Computed values

PET-MAD-S 1.6 (machine-learned potential) gives MgAlSe2I [P2/m] (+5.4% shear strain between [001] and [010]) a ΔE vs. the undeformed cell of 3.355 meV/atom and a shear stress of 0.721 GPa.

RPBE predicts that Cs2TaNbO6 [P4/mmm] has a bulk elastic modulus of 151 GPa.

DFT-PBE gives B2 MgLa a density of states N(E) averaged over approximately E_F ± 0.2 eV of 0.988 states/eV per atom, a Fermi velocity averaged over the Fermi surface of 3.715 10⁵ m/s, an unscreened plasma energy averaged over polarisation directions of 3.806 eV and an orientationally averaged ρλ figure of merit of 14.49 10⁻¹⁶ Ω m².

MACE-MPA-0 (machine-learned potential) gives CoNi4Si10 [R-3m] (-1% uniaxial strain along [0001]) a mean atomic volume of 13.3 Å³/atom.

MACE-MPA-0 (machine-learned potential) predicts that Mg4SnO5 [R-3m] has a single-crystal elastic constant C44 of 26.74 GPa, a Poisson's ratio (Hill) of 0.322, a longitudinal acoustic velocity (polycrystalline average) of 6.845 km/s, a shear sound speed (polycrystalline) of 3.509 km/s and an elastic Debye temperature θ_D of 527.6 K.

DFT-PBE predicts that PtCu3 [Pm-3m] has a density of states N(E) averaged over approximately E_F ± 0.2 eV of 0.449 states/eV per atom, an unscreened plasma energy averaged over polarisation directions of 6.478 eV and an orientationally averaged ρλ figure of merit of 8.972 10⁻¹⁶ Ω m².

DFT-PBEsol gives Ba2YBiO6 [P4/mmm] an a of 6.046 Å, a unit cell dimension c of 4.341 Å, a density ρ of 6.995 g/cc and a mean nearest-neighbor separation of 2.288 Å.

As measured, unstrained AlP (zincblende, F-43m) has a smallest direct gap of 3.62 eV (298 K). PBE0 predicts that AlP [F-43m] (on the lattice of AlAs) has a calculated minimum vertical band gap of 4.025 eV.